Q: What does r2SCAN give for RhVGe (Pnma)?
A: The minimum Rh–Ge interatomic distance is 2.44 Å and the minimum V–Ge interatomic distance is 2.65 Å.

Q: What does r²SCAN+rVV10 give for NaCSO3Cl3·H2O (P21/c)?
A: The minimum H–O interatomic distance is 0.97 Å, the minimum S–O interatomic distance is 1.45 Å, the minimum C–Cl interatomic distance is 1.76 Å and the minimum Na–O interatomic distance is 2.31 Å.

Task: estimate the r2SCAN result for RuCeSi (P4/nmm).
Answer: minimum Ru–Si interatomic distance 2.42 Å and minimum Ce–Ru interatomic distance 3.05 Å

Task: estimate the r2SCAN result for AuFe2Y5 (I4/mcm).
Answer: shortest Fe–Fe bond length 2.25 Å, minimum Y–Fe interatomic distance 2.99 Å and minimum Y–Au interatomic distance 3.13 Å